First-principles data

Calculations on a neutral Te-on-Se antisite (site 2 of 2) in Ge5S2Se2Te in Cm (30-atom cell, from the pure elements) with DFT (PBEsol) yield a defect formation energy of 0.43 eV. Calculations on a neutral Rh-on-W antisite (site 2 of 2) in WIr2Rh in Amm2 (32-atom cell, from the pure elements) with r2SCAN+SOC (remark: doubtful: it includes the strain energy of another functional's geometry) yield a defect formation energy of 1.63 eV. With PET-MAD-S 1.6 (machine-learned potential), we obtain for a neutral V_Ga center in SrCa₂Ga₂ in #127 (30-atom host supercell, chemical potentials taken from the elemental phases) a defect formation energy of 1.21 eV. With r2SCAN meta-GGA, we obtain for a neutral Hf vacancy in ScHfPt4In2 in P-6m2 (32-atom cell, from the pure elements) a defect formation energy of 3.88 eV. Calculations on a neutral W_Al center (site 2 of 4) in WMoPtAl₉ in #149 (36-atom host supercell, chemical potentials taken from the elemental phases) with optPBE-vdW yield a defect formation energy of 1.05 eV. With DFT (PBEsol), we obtain for a neutral Hᵢ center in SrCr₂As₂ in #139 (25-atom host supercell, chemical potentials taken from the elemental phases) (remark: not the ground state) a defect formation energy of -0.10 eV. Calculations on a neutral V_Cu center in Ni₇Cu₂ in #162 (supercell of 27 atoms, under nickel-rich conditions) with SevenNet-l3i5 (machine-learned potential) yield a defect formation energy of 1.29 eV. Calculations on a neutral V_Ag center in Ni₄AgAl₅ in #123 (40-atom host supercell, chemical potentials taken from the elemental phases) with SevenNet-l3i5 (machine-learned potential) yield a defect formation energy of 0.44 eV. Calculations on a neutral V_Ti center (site 2 of 2) in ordered TiCoCuGa₀.₅Al₀.₅ in #115 (32-atom host supercell, chemical potentials taken from the elemental phases) with PET-OMat-S (machine-learned potential) yield a defect formation energy of 1.20 eV. With MACE-MPA-0 (machine-learned potential), we obtain for a neutral Ge vacancy (next to 3 Co and 6 Mn) in MnCoGe in P31m (27-atom cell, from the pure elements) a defect formation energy of 2.52 eV. Calculations on a neutral Ti-on-Nb antisite (next to 4 Nb and 10 Ti) in Ti5Nb5Mo2 in C2/m (36-atom cell, from the pure elements) with DFT (PBEsol) yield a defect formation energy of 0.10 eV. With MACE-MPA-0 (machine-learned potential), we obtain for a neutral V_Ni center in TaNi₃ in #194 (supercell of 24 atoms, under nickel-rich conditions) a defect formation energy of 1.92 eV. Calculations on a neutral Ge_N center in antiperovskite Ca₃GeN (35-atom host supercell, chemical potentials taken from the elemental phases) with HSE06 hybrid DFT (remark: doubtful: it includes the strain energy of another functional's geometry) yield a defect formation energy of 3.50 eV. With r2SCAN+SOC, we obtain for a neutral Mo_W center (site 2 of 2) in ordered W₀.₇₅Mo₀.₂₅Si₂ in #123 (48-atom host supercell, chemical potentials taken from the elemental phases) a defect formation energy of -0.55 eV. With HSE06 hybrid DFT, we obtain for a neutral Liᵢ center in Li₃SbNi₂O₆ in #12 (36-atom host supercell, chemical potentials taken from the elemental phases) (remark: doubtful: it includes the strain energy of another functional's geometry) a defect formation energy of 1.07 eV. With HSE06 hybrid DFT, we obtain for a neutral As vacancy (site 1 of 3) in Ga7As5Sb2 in Imm2 (28-atom cell, from the pure elements) (remark: doubtful: it includes the strain energy of another functional's geometry) a defect formation energy of 3.49 eV. Calculations on a neutral Ti vacancy (next to 4 Bi and 8 Ti) in Ti7Bi in I4/mmm (32-atom cell, Bi-rich) with PET-OMAD-S (machine-learned potential) yield a defect formation energy of 0.23 eV. Calculations on a neutral Al-on-Pt antisite in PtNi3Al4 in I4/mmm (32-atom cell, from the pure elements) with r2SCAN+rVV10 yield a defect formation energy of 2.38 eV. Calculations on a neutral S interstitial in MgHgS2 in R-3m (28-atom cell, from the pure elements) with r2SCAN meta-GGA yield a defect formation energy of 1.31 eV. With PET-OMat-S (machine-learned potential), we obtain for a neutral As vacancy (next to 4 Al) in Ga3Al2As3Sb2 in Imm2 (30-atom cell, from the pure elements) a defect formation energy of 3.52 eV. Calculations on a neutral Gaᵢ center in SrAg₂GaSn in #44 (25-atom host supercell, chemical potentials taken from the elemental phases) with SevenNet-0 (machine-learned potential) yield a defect formation energy of 0.99 eV. Calculations on a neutral K vacancy in KSO4 in P-1 (24-atom cell, from the pure elements) with r2SCAN+D3(BJ) yield a defect formation energy of 6.17 eV. Calculations on a neutral O vacancy (site 4 of 4) in α-NbO2 in I41/a (48-atom cell, O-rich) with r2SCAN meta-GGA yield a defect formation energy of 6.13 eV. With DFT (PBEsol), we obtain for a neutral Nb_Ti center (site 2 of 2) in Ti₄NbMo₃C₄ in #160 (24-atom host supercell, chemical potentials taken from the elemental phases) a defect formation energy of 0.39 eV. Calculations on a neutral V_Ti center in BaTi₂Nb₂O₆ in #123 (33-atom host supercell, chemical potentials taken from the elemental phases) with DFT (PBEsol) yield a defect formation energy of 4.57 eV. With r2SCAN meta-GGA, we obtain for a neutral V_Ge center (site 5 of 5) in ordered Sn₀.₂₅Ge₀.₆₂₅Si₀.₁₂₅ in #6 (32-atom host supercell, chemical potentials taken from the elemental phases) a defect formation energy of 2.39 eV. With OFR2, we obtain for a neutral Moᵢ center in Mo₆SnSe₈ in #148 (30-atom host supercell, chemical potentials taken from the elemental phases) (remark: doubtful: it includes the strain energy of another functional's geometry) a defect formation energy of 1.11 eV. With r2SCAN meta-GGA, we obtain for a neutral O interstitial in Al2NP in Pmn21 (32-atom cell, from the pure elements) a defect formation energy of -2.64 eV. With DFT (PBEsol), we obtain for a neutral V_Bi center (5-fold site) in Ba₂GeBi₅ in #107 (32-atom host supercell, chemical potentials taken from the elemental phases) a defect formation energy of 0.77 eV. Calculations on a neutral V_Hf center (11-fold site) in Hf₆NbSn₂ in #157 (27-atom host supercell, chemical potentials taken from the elemental phases) with DFT (PBEsol) yield a defect formation energy of 2.91 eV. With DFT (PBEsol), we obtain for a neutral Co vacancy (next to 8 Co and 4 Cr) in CrCo3 in P4/mmm (32-atom cell, Co-rich) a defect formation energy of 2.23 eV. Calculations on a neutral Vac_C center (site 1 of 2) in V₅Al₂C₃ in #166 (40-atom host supercell, chemical potentials taken from the elemental phases) with DFT (PBEsol) yield a defect formation energy of 2.63 eV.